Simulation summary

brookite TiO2 with 1 Al for Ti and 1 F for O in 16 formula units, most favorable arrangement found, no external stress / HSE06 on r2SCAN+rVV10 geometries (remark: the same calculation in r2SCAN+rVV10 missed its lab check; these methods wrongly put other TiO2 phases below rutile; the brookite cell's phonons weren't tested) / total energy referenced to the rutile polymorph -34.8 meV per formula unit
TiO2:Ga (α-PbO2 structure, 2 Ga_Ti and 1 V_O in the 16-f.u. cell), most favorable arrangement found, no external stress / r2SCAN+rVV10 (remark: this method missed its lab check; these methods wrongly put other TiO2 phases below rutile; the α-PbO2-type cell's phonons weren't tested) / total energy referenced to the rutile polymorph 8.9 meV per formula unit
anatase-type TiO2 with Ti-site co-doping by 1 Be and 2 Ta per 8 formula units, most favorable arrangement found, no external stress / HSE06 on r2SCAN+rVV10 geometries (remark: the same calculation in r2SCAN+rVV10 missed its lab check; the rutile cell is partly reconstructed; these methods wrongly put other TiO2 phases below rutile) / total energy referenced to the rutile polymorph -4.2 meV per formula unit
TiO2:Ga,Ta (α-PbO2 type, 1 Ga_Ti + 1 Ta_Ti per 8 f.u.), most favorable arrangement found, no external stress / LDA (remark: the same calculation in r2SCAN+rVV10 missed its lab check; these methods wrongly put other TiO2 phases below rutile; the α-PbO2-type cell's phonons weren't tested) / total energy referenced to the rutile polymorph -35.6 meV per formula unit
TiO2:Sc,Sb (α-PbO2 type, 2 Sc_Ti + 2 Sb_Ti per 8 f.u.), most favorable arrangement found, no external stress / HSE06 on r2SCAN+rVV10 geometries (remark: the same calculation in r2SCAN+rVV10 missed its lab check; the α-PbO2-type cell is partly reconstructed; these methods wrongly put other TiO2 phases below rutile; the α-PbO2-type cell's phonons weren't tested) / total energy referenced to the rutile polymorph -30.3 meV per formula unit
16-formula-unit anatase TiO2 cell containing 1 Pb_Ti and 1 oxygen vacancy (V_O), most favorable arrangement found, no external stress / LDA (remark: the same calculation in r2SCAN+rVV10 missed its lab check; the rutile cell is partly reconstructed; the rutile cell can't hold a distortion that may lower it; these methods wrongly put other TiO2 phases below rutile) / total energy referenced to the rutile polymorph -32.0 meV per formula unit
anatase TiO2 with 2 Ta for Ti and 2 N for O in 8 formula units, lowest arrangement found, stress-free / r2SCAN+rVV10 (remark: this method missed its lab check; these methods wrongly put other TiO2 phases below rutile) / total energy referenced to the rutile polymorph -27.9 meV per formula unit
brookite TiO2 with 4 In for Ti and 2 O vacancies in 8 formula units, most favorable arrangement found, no external stress / LDA (remark: the same calculation in r2SCAN+rVV10 missed its lab check; the rutile cell is probably only metastable; the brookite cell is probably only metastable; the brookite cell is partly reconstructed; these methods wrongly put other TiO2 phases below rutile; the brookite cell's phonons weren't tested) / total energy referenced to the rutile polymorph -163.1 meV per formula unit
12-formula-unit anatase TiO2 cell containing 2 Ga_Ti and 1 oxygen vacancy (V_O), most favorable arrangement found, no external stress / r2SCAN+rVV10 (remark: this method missed its lab check; these methods wrongly put other TiO2 phases below rutile) / total energy referenced to the rutile polymorph -10.4 meV per formula unit
TiO2:In,P (α-PbO2 type, 1 In_Ti + 1 P_Ti per 8 f.u.), most favorable arrangement found, no external stress / HSE06 on r2SCAN+rVV10 geometries (remark: the same calculation in r2SCAN+rVV10 missed its lab check; these methods wrongly put other TiO2 phases below rutile; the α-PbO2-type cell's phonons weren't tested) / total energy referenced to the rutile polymorph -64.0 meV per formula unit
anatase TiO2 with 1 Ba for Ti and 1 O vacancy in 8 formula units, lowest arrangement found, stress-free / HSE06 on r2SCAN+rVV10 geometries (remark: the same calculation in r2SCAN+rVV10 missed its lab check; the rutile cell is partly reconstructed; the anatase cell is probably only metastable; the anatase cell is partly reconstructed; these methods wrongly put other TiO2 phases below rutile) / total energy referenced to the rutile polymorph -108.9 meV per formula unit
α-PbO2-type TiO2 with 1 Y for Ti and 1 Cl for O in 8 formula units, lowest arrangement found, stress-free / LDA (remark: the same calculation in r2SCAN+rVV10 missed its lab check; the α-PbO2-type cell is partly reconstructed; functionals give different forms of the α-PbO2-type cell; these methods wrongly put other TiO2 phases below rutile; the α-PbO2-type cell's phonons weren't tested) / total energy referenced to the rutile polymorph 0.2 meV per formula unit